MACE-MPA-0 (machine-learned potential) gives a neutral vacant phosphorus site (9-fold site) in hexagonal MgMn6P4 (space group P-6m2, No. 187) (33-atom cell, from the pure elements) a ΔEf of 3.3 eV. DFT-r2SCAN predicts that a neutral Pt vacancy in TaFePt2 (space group P4/mmm) (32-atom cell, from the pure elements) (remark: doubtful) has a ΔEf of 2.7 eV. DFT-PBEsol gives a neutral vacant lead site (site 2 of 2) in rhombohedral MgPb3S4 (space group R-3m, No. 166) (32-atom cell, from the pure elements) a ΔEf of 2.2 eV. DFT-r2SCAN gives a neutral vacant copper site (site 1 of 2) in monoclinic CaPd6Cu6 (space group C2/m, No. 12) (26-atom cell, from the pure elements) a ΔEf of 1.3 eV. DFT (LDA) gives a neutral P-on-Ga antisite (next to 4 P) in Ga3AlP3Sb (space group R3m) (32-atom cell, from the pure elements) (remark: doubtful: it includes the strain energy of another functional's geometry) a ΔEf of 2.2 eV. optB88-vdW predicts that a neutral vacant cadmium site (site 5 of 5) in rhombohedral Cd5Zn2S4Se3 (space group R3m, No. 160) (42-atom cell, from the pure elements) (remark: doubtful: it includes the strain energy of another functional's geometry) has a ΔEf of 2.3 eV. DFT-HSE06 gives a neutral vacant vanadium site (6-fold site) in hexagonal V3GaC2 (space group P63/mmc, No. 194) (48-atom cell, from the pure elements) (remark: doubtful: it includes the strain energy of another functional's geometry) a ΔEf of 5.2 eV. PET-OMAD-S (machine-learned potential) gives a neutral Te-on-Se antisite (next to 3 Zr) in ZrTiSe2Te2 (space group P3m1) (24-atom cell, from the pure elements) (remark: doubtful: it includes the strain energy of another functional's geometry) a ΔEf of 0.7 eV.